Simulation summary

Within PET-OMat-S+D3(BJ) (machine-learned potential), C8H10 (Pbca) ((100)-plane biaxial strain: -4.5%, cell clamped out of plane) is found to have a lowest zone-center optical phonon frequency (negative if imaginary) of -25.93 cm-1.

Within DFT-PBEsol, NbBi2KO6 (C2/m) is found to have an average volume per atom of 15.3 Å3/atom.

Al4PdAg3Mg2 (P1) (+2.4% axial strain along [100] at fixed cross-section) was studied in DFT-r2SCAN, where its mean nearest-neighbor separation equals 2.672 Å, its distance from palladium to the closest atom in its first coordination shell equals 2.529 Å and its first-shell Pd bond distance (max.) equals 3.102 Å.

Ga2Ge2Te7 (C2/m) was studied in vdW-DF-cx (remark: doubtful: it includes the strain energy of another functional's geometry), where its formation energy from the elements equals 0.14 eV/atom.

Sn4P5 (C2/m) was studied in MS-B86bl, where its density of electronic states g(E) within roughly 0.2 eV on either side of the Fermi level equals 0.392 states/eV per atom.

TiZr2Se3Te3 (P3m1) (under 3 GPa) was studied in DFT (LDA), where its density of electronic states g(E) within roughly 0.2 eV on either side of the Fermi level equals 0.313 states/eV per atom.

Au2Mo3 (I4/mmm) (at the lattice parameters of Nb3Au2) was studied in HISS+SOC, where its computed E_gap equals 0.00 eV.

Within TM, K3SF (Pm-3m) is found to have an average volume per atom of 24.9 Å3/atom.

AlCuAg2Te4 (I-4) was studied in TM (remark: doubtful: it includes the strain energy of another functional's geometry), where its formation energy from the elements equals -0.02 eV/atom.

Cd2Pb (Fm-3m) (on the lattice of Mg2Pb) was studied in vdW-DF-cx, where its lowest zone-center optical phonon frequency (negative if imaginary) equals 103.0 cm-1.

Within DFT-HSE06, MnI3 (P6_3/mcm) (magnetic configuration: parallel) is found to have a net magnetic moment μ of 1.00 μ_B/atom.

Within PET-OMat-S (machine-learned potential), Fe2In2SbTe3 (Imm2) is found to have a lowest zone-center optical phonon frequency (negative if imaginary) of -47.41 cm-1.